* Fe<sub>3</sub>Ni<sub>4</sub>Al<sub>8</sub> (Pm-3m), (111) facet: r²SCAN surface energy 2.14 J/m²
* GeO2 (C2/c): HSE computed least direct gap 5.48 eV, density 4.10 g/cm³, energy above competing phases 16 meV/atom; vs experimental value: GeO2 (phase not stated): density = 4.28 g/cm³; GeO2 (rutile, P42/mnm): band gap = 4.68 eV
* hexagonal diamond Si: HSE06 with spin-orbit coupling where it matters, averaged at 300 K, over all directions mean hole mass in HSE06 0.43 mₑ; vs experimental value: Si (phase not stated): hole mass = 0.16 m_e (smallest effective mass)
* ZrCu2As2 (Pnma): r2SCAN+rVV10 formation energy -0.48 eV per atom
* CsPrTe2 (R-3m): r2SCAN+rVV10 formation energy -1.69 eV per atom
* HfS2 (Ibam): HSE computed least direct gap 2.02 eV
* LiCaGaN<sub>2</sub> (P2<sub>1</sub>/c): r²SCAN magnetic moment 0.00 μB per atom
* LaW<sub>6</sub>N<sub>9</sub> (P-62m): r²SCAN magnetic moment 0.00 μB per atom
* Rh<sub>6</sub>Pd<sub>2</sub>Zn<sub>6</sub>Te (P-4m2), (001) facet: r²SCAN (remark: on (001), next to Pd and Rh) energy of H2's fragments side by side in r2SCAN -1.04 eV
* Ir<sub>8</sub>Ge<sub>7</sub>B (Pm): r²SCAN shear modulus 66 GPa, Young's modulus 177 GPa
* ordered In<sub>0.5</sub>Al<sub>0.5</sub>N (Pna2<sub>1</sub>): r2SCAN+rVV10 density 5.57 g/cm³, energy above competing phases 10 meV/atom, cohesive energy 4.90 eV/atom
* Tl<sub>2</sub>TiO<sub>5</sub> (Pnma): r2SCAN+rVV10 hole self-trapping energy 0.41 eV, depth of the self-trapped hole's level 1.11 eV
* zinc-blende BP (F-43m): GW (G0W0 from r2SCAN) computed band gap 2.14 eV; vs experimental value: band gap = 2.0 eV (zinc blende)
* CsOH (Pnna): HSE volume 21.7 Å³ per atom
* CsSe3S3 (P-1): r2SCAN+rVV10 volume 30.6 Å³ per atom
* ordered GaSe<sub>0.5</sub>S<sub>0.5</sub> (Pmn2<sub>1</sub>): r2SCAN+rVV10 density 4.38 g/cm³, energy above competing phases 88 meV/atom, cohesive energy 3.60 eV/atom